With r2SCAN, we obtain for TiNbSbO6 in P21/c a mass density of 5.12 g/cc, an energy above the convex hull of competing phases of 58 meV/atom and an E_coh per atom of 6.00 eV per atom.